{"formula": "Cd3Zn3S5Se", "sg": "#156", "case": "neutral vacancy on the Zn sublattice (site 1 of 3), supercell size: 36 atoms, reference: pure elements", "xc": "PBEsol", "defect formation enthalpy ΔH_f [eV]": 3.83}
{"formula": "Sc2InAlN4", "sg": "#156", "case": "neutral vacancy on the Al sublattice, supercell size: 32 atoms, reference: pure elements", "xc": "PET-OMat-S (machine-learned potential)", "defect formation enthalpy ΔH_f [eV]": 7.69}